Calculated properties

formula & symmetry & case & method & remark & result \\
\hline
FMgSbSr & P4/nmm & O$_{\mathrm{F}}$, in the growth that favours it most & r²SCAN with HSE06 band edges & - & formation energy with Fermi level in mid gap 1.26 eV \\
Ti2AuO & Cmcm & 197Au Mössbauer spectrum & DFT-r2SCAN & - & quadrupole splitting (Au) 2.37 mm/s; field gradient Vzz (Au) 22.1 ×10²¹ V/m²; field gradient's asymmetry (Au) 0.28 \\
NiPt$_6$Rh$_2$ & C2/m & - & r²SCAN with spin–orbit coupling & - & orbital moments (spins along [−0.10 0 1], Ni) 0.017 μB; orbital moments (spins along [−0.10 0 1], Rh) 0.037 μB; orbital moments (spins along [1 0 0.42], Ni) 0.003 μB; orbital moments (spins along [1 0 0.42], Rh) 0.015 μB \\
BiIrO4 & P21/c & - & DFT-r2SCAN & - & field gradient Vzz (Ir) -9.65 ×10²¹ V/m²; field gradient's asymmetry (Ir) 0.83 \\
AuSnTe$_4$ & P2/m & 197Au Mössbauer spectrum & r²SCAN+rVV10 & - & quadrupole splitting (Au) 2.34 mm/s; field gradient Vzz (Au) 21.2 ×10²¹ V/m²; field gradient's asymmetry (Au) 0.49 \\
AuRhZn$_6$ & Fmmm & 197Au Mössbauer spectrum & DFT-r2SCAN & - & quadrupole splitting (Au) -2.13 mm/s; field gradient Vzz (Au) -19.6 ×10²¹ V/m²; field gradient's asymmetry (Au) 0.37 \\
BBa$_2$BrO$_3$ & P-3m1 & Pr$_{\mathrm{Ba}}$, site 2d at 1/3 2/3 0.07, in the growth that favours it most & r²SCAN with HSE06 band edges & further charges may be stable & formation energy with Fermi level at valence band top (charge +1) -2.73 eV; formation energy with Fermi level at valence band top (charge 0) 1.43 eV \\
P41212 TeO2(110) on Fm-3m SrCl2(110) & - & - & r²SCAN+rVV10 & - & interface dipole -0.86 eV \\
IrN$_2$RhSr$_2$ & Pmmm & - & DFT-r2SCAN & - & daylight through a 10 nm film 52 % \\
Al$_3$Au$_2$Mg$_2$ & C2/m & - & DFT-r2SCAN & - & quadrupole coupling size (Au) 141 MHz; highest NQR line (Au) 70.8 MHz \\
TiIrO4 & Cmmm & - & DFT-r2SCAN & - & field gradient Vzz (Ir) -21.9 ×10²¹ V/m²; field gradient's asymmetry (Ir) 0.54 \\
Ag$_2$MgS$_4$Sn & P-42m & Vac$_{\mathrm{Sn}}$[0], Sn-rich & DFT-r2SCAN & - & formation energy 4.56 eV \\
AsBO$_5$Pb & P3$_1$ & at 300 K & DFT-r2SCAN & - & frequency below which heat is carried in 100 nm grains (50%) 209 cm-1 \\
Pt5TlSi & P4/mmm & - & DFT-r2SCAN & - & permittivity at 633 nm (ε1) -0.09 \\
NdPtSn & Pnma & - & DFT-r2SCAN & - & field gradient Vzz (Pt) 9.51 ×10²¹ V/m²; field gradient's asymmetry (Pt) 0.61 \\
As$_2$PSb & Pm & - & r²SCAN+rVV10 & - & rms displacement along one axis at 0 K (Sb) 0.042 Å; rms displacement along one axis at 0 K (As) 0.047 Å; rms displacement along one axis at 0 K (P) 0.054 Å \\
Cd/H-terminated diamond(100) Schottky junction & - & - & DFT-r2SCAN & - & interface energy 0.42 J/m² \\
Ge$_3$PtSr$_2$Zn$_4$ & P-4m2 & - & DFT-r2SCAN & - & field gradient Vzz (Sr) 0.98 ×10²¹ V/m²; field gradient Vzz (Pt) 13.9 ×10²¹ V/m²; field gradient's asymmetry (Pt) 0.00 \\
Au$_3$FrRb$_2$Sb$_2$ & R-3m & 197Au Mössbauer spectrum & r²SCAN+rVV10 & - & quadrupole splitting (Au) -4.75 mm/s; field gradient Vzz (Au) -44.7 ×10²¹ V/m²; field gradient's asymmetry (Au) 0.12 \\
Ga$_4$Pt$_2$Ti$_3$ & C2/m & - & DFT-r2SCAN & - & field gradient Vzz (Pt) 4.76 ×10²¹ V/m²; field gradient's asymmetry (Pt) 0.61 \\
diamond cubic Si & Fd-3m & Ga on Si's site next to Sn on Si's site & DFT-HSE06 & - & binding energy (positive if they attract) (Fermi level at the valence band's top) 0.17 eV \\
beta-vanadium(V) oxide & - & Nb$_{\mathrm{V}}$, site 2e at 0.2 0.25 0.4, in equilibrium with the phases into which the crystal would decompose & r²SCAN+rVV10 with HSE06 band edges & - & formation energy with Fermi level at valence band top (charge 0) 0.60 eV \\
Co$_3$Sc$_2$V & P6$_3$/mmc & - & r²SCAN with spin–orbit coupling & - & magnetic anisotropy constant 0.0068 MJ/m³; magnetic anisotropy energy 0.0012 meV per magnetic atom \\
K$_2$Np$_2$PuS$_6$ & C2/m & - & DFT-HSE06 & - & theoretical band gap 1.17 eV \\